Simulation summary

Formula & Symmetry & Case & Functional & Volume [Å^3/atom] \\
\hline
tetragonal TiO(SO$_{3}$) & I$\bar{4}$, No. 82 & - & r2SCAN+U+rVV10 & 13 \\
monoclinic InMoO$_{6}$ & P2$_{1}$/m, No. 11 & - & r2SCAN+rVV10 & 15 \\
NpZrO4 & I41/amd & - & DFT-HSE06 & 12 \\
tetragonal Pt$_{4}$Ge & I4/mmm, No. 139 & - & DFT-r2SCAN & 16 \\
monoclinic V$_{2}$WO$_{8}$ & Cm, No. 8 & - & DFT-r2SCAN & 13 \\
tetragonal BaFe$_{2}$S$_{4}$ & P4/nbm, No. 125 & - & DFT-r2SCAN & 25 \\
rhombohedral Ru$_{4}$GeAs$_{3}$ & R3, No. 146 & - & DFT-r2SCAN & 16 \\
Sc3MoN5 & C2/m & - & DFT-r2SCAN & 11 \\
monoclinic RuSbTe$_{4}$ & Pm, No. 6 & - & r2SCAN+rVV10 & 28 \\
trigonal TeS$_{2}$ & P$\bar{3}$m1, No. 164 & non-spin-polarized & r2SCAN+rVV10 & 25 \\
tetragonal MnFe$_{2}$ & I4/mmm, No. 139 & - & DFT-r2SCAN & 12 \\
Y2ZrGeSe6 & P-1 & - & HSE06+D3 & 23 \\